First-principles data

Calculations on MoSi2-type Ti2Pd ([100]–[001] shear strain: +2.25%) with BEEF-vdW yield a density of states within about 0.2 eV of the Fermi level of 0.696 states/eV per atom, a mean Fermi velocity of 3.832 10⁵ m/s, an energy relative to the unstrained cell of 2.099 meV/atom and a shear stress of 1.882 GPa.
With r²SCAN, we obtain for monoclinic AuAg4CuSn4 (Pm) (-0.5% isotropic strain within the (100) plane) a density of states within about 0.2 eV of the Fermi level of 0.300 states/eV per atom.
Calculations on orthorhombic Y4Al5Zn (Amm2) (+0.5% axial strain in the [100] direction) with OFR2 yield a density of states within about 0.2 eV of the Fermi level of 0.774 states/eV per atom.
With vdW-DF-C09, we obtain for orthorhombic Ca2PtPdPb4 (Amm2) a density of states within about 0.2 eV of the Fermi level of 0.406 states/eV per atom.
With DFT-LDA, we obtain for orthorhombic Mo4RuPt2Ni (Amm2) a density of states within about 0.2 eV of the Fermi level of 0.999 states/eV per atom.
With HSE, we obtain for PtS (F-43m) a density of states within about 0.2 eV of the Fermi level of 0.697 states/eV per atom and a mean Fermi velocity of 7.840 10⁵ m/s.
Calculations on Au4Ga3Bi3 (P3m1) (+1% biaxial strain in the (0001) plane) with r²SCAN yield a density of states within about 0.2 eV of the Fermi level of 0.379 states/eV per atom, an energy relative to the unstrained cell of 1.419 meV/atom and a mean in-plane stress, positive in tension of 0.894 GPa.
With r²SCAN, we obtain for monoclinic InAuAs2 (C2/m) a density of states within about 0.2 eV of the Fermi level of 0.226 states/eV per atom and a mean Fermi velocity of 9.135 10⁵ m/s.
Calculations on cubic SnZn3 (Pm-3m) (same cell size and shape as SnNi3) with PBEsol+SOC yield a density of states within about 0.2 eV of the Fermi level of 0.229 states/eV per atom.
With SOGGA11, we obtain for rhombohedral Sc4Pd3 (R-3m) a density of states within about 0.2 eV of the Fermi level of 0.772 states/eV per atom.
With GGA-PBEsol, we obtain for rhombohedral TaAl5 (R32) a density of states within about 0.2 eV of the Fermi level of 0.215 states/eV per atom.
With AM05, we obtain for Cr5Ir (P4/mmm) (+3% biaxial strain in the (001) plane) a density of states within about 0.2 eV of the Fermi level of 1.014 states/eV per atom.
With N12-SX, we obtain for Y2Au2In (P4/mbm) a density of states within about 0.2 eV of the Fermi level of 0.482 states/eV per atom.
Calculations on orthorhombic Fe2PdAl2B2 (Cmmm) (-1.6% isotropic strain within the (001) plane) with GGA-PBEsol yield a density of states within about 0.2 eV of the Fermi level of 0.432 states/eV per atom, a spin polarisation near the Fermi level of 0.22 %, a largest spin moment on one atom of 1.058 μB, an energy relative to the unstrained cell of 6.493 meV/atom and a mean in-plane stress, positive in tension of -6.329 GPa.
Calculations on monoclinic Hf2WAl2Ga (C2/m) ([001]–[010] shear strain: +2.25%) with r²SCAN yield a density of states within about 0.2 eV of the Fermi level of 0.544 states/eV per atom, an energy relative to the unstrained cell of 2.515 meV/atom and a shear stress of 2.081 GPa.
Calculations on orthorhombic Ti2Mo2CN (Imm2) with GGA-PBEsol yield a density of states within about 0.2 eV of the Fermi level of 0.838 states/eV per atom.
With GGA-PBEsol, we obtain for Ti2AlN (P63/mmc) (+1.6% uniaxial strain along [0001]) a density of states within about 0.2 eV of the Fermi level of 0.465 states/eV per atom, an energy relative to the unstrained cell of 2.556 meV/atom and a uniaxial stress, positive in tension of 4.012 GPa.
With r²SCAN, we obtain for tetragonal Mo5Ni4 (I4/mmm) (-2% axial strain in the [110] direction) a density of states within about 0.2 eV of the Fermi level of 0.834 states/eV per atom, an energy relative to the unstrained cell of 2.404 meV/atom and a uniaxial stress, positive in tension of -2.887 GPa.
With r2SCAN+SOC, we obtain for tetragonal Cd4AgAl3 (P4/mmm) a density of states within about 0.2 eV of the Fermi level of 0.334 states/eV per atom.
In the lab, unstrained MnCo2Si (L21, Fm-3m) shows an ordered moment of 3.6 μB (for Mn). Calculations on Heusler MnCo2Si (-2% isotropic strain within the (111) plane) with MS-PBEl yield a density of states within about 0.2 eV of the Fermi level of 0.297 states/eV per atom, a mean Fermi velocity of 5.165 10⁵ m/s, a spin polarisation near the Fermi level of 100 % and a largest spin moment on one atom of 3.009 μB.
Calculations on cubic Pb2FeNbO6 (Fm-3m) (+2.4% axial strain in the [110] direction) with GGA-PBEsol (remark: not the ground state; doubtful: two programs disagree under PBEsol) yield a density of states within about 0.2 eV of the Fermi level of 0.191 states/eV per atom.
Calculations on tetragonal MnNi5Ga4 (P4/mmm) with SOGGA yield a density of states within about 0.2 eV of the Fermi level of 0.523 states/eV per atom, a spin polarisation near the Fermi level of -8.37 % and a largest spin moment on one atom of 3.376 μB.
With HSEsol, we obtain for hexagonal MgZnGe (P63/mmc) a density of states within about 0.2 eV of the Fermi level of 0.110 states/eV per atom.
With TM, we obtain for orthorhombic palladium disulfide (PdS2) (Pnnm) a density of states within about 0.2 eV of the Fermi level of 0.565 states/eV per atom.